| Compound | Symmetry | Functional | Remark | ΔH<sub>f</sub> [eV/atom] |
|---|---|---|---|---|
| tetragonal TiIr<sub>3</sub> | I4/mmm | revPBE | doubtful: it includes the strain energy of another functional's geometry | -0.56 |
| hexagonal HfZr<sub>2</sub>NbN<sub>4</sub> | P-6m2 | r²SCAN | - | -1.72 |
| In2PAs | I-42d | DFT-LDA | - | -0.21 |
| trigonal BaCd<sub>2</sub>Sb<sub>2</sub> | P-3m1 | MS2 | doubtful: it includes the strain energy of another functional's geometry | -0.56 |